First-principles data

compound & space group & system & functional & result \\
\hline
ordered PbGe$_{0.5}$Si$_{0.5}$O$_4$ & P$\bar{4}$m2 & lattice parameters set to Sn$_2$GeSiO$_8$ values & GGA-PBEsol & mean nearest-neighbour distance 1.687 angstrom; mean distance d$_{avg}$ of the 4 nearest atoms from the Pb site 1.945 angstrom \\
2H-tungsten telluride & - & +2.4% biaxial (0001) strain at constant perpendicular cell length & rev-vdW-DF2 & mean nearest-neighbour distance 2.753 angstrom; smallest first-neighbour distance of tellurium 2.753 angstrom; longest Te bond length in the first coordination shell 2.753 angstrom \\
ZnO & F-43m & -1.5% biaxial strain in the (111) plane, other dimensions held & GGA-PBE & mean nearest-neighbour distance 1.977 angstrom; smallest first-neighbour distance of oxygen 1.977 angstrom; longest O bond length in the first coordination shell 1.978 angstrom \\
palladium disulfide (PdS$_2$) & Pa$\bar{3}$ & lattice parameters set to PdSe$_2$ values & GGA-PBE & mean nearest-neighbour distance 2.261 angstrom; mean distance d$_{avg}$ of the 4 nearest atoms from the S site 2.520 angstrom \\
Fe$_4$Pt & R$\bar{3}$m & lattice parameters set to Fe$_4$Co values & GGA-PBE & mean nearest-neighbour distance 2.395 angstrom; mean distance d$_{avg}$ of the 8 nearest atoms from the Pt site 2.500 angstrom \\
ordered PbHf$_{0.5}$Zr$_{0.5}$O$_3$ & P4mm & +1.6% biaxial (110) strain at constant perpendicular cell length & r²SCAN & mean nearest-neighbour distance 2.138 angstrom; smallest first-neighbour distance of hafnium 1.974 angstrom; longest Hf bond length in the first coordination shell 2.320 angstrom \\
Sr$_2$TiRuO$_6$ & P4/mmm & +2.4% biaxial (001) strain at constant perpendicular cell length & GGA-PBEsol & mean nearest-neighbour distance 2.127 angstrom; smallest first-neighbour distance of oxygen 1.930 angstrom; longest O bond length in the first coordination shell 1.990 angstrom \\
CdSn$_3$O$_4$ & - & freestanding sheet, lattice parameters set to PbSn$_3$O$_4$ values & GGA-PBEsol & mean nearest-neighbour distance 2.185 angstrom; z$_{max}$ − z$_{min}$ of the atomic positions 2.297 angstrom; mean distance d$_{avg}$ of the 4 nearest atoms from the Cd site 2.166 angstrom \\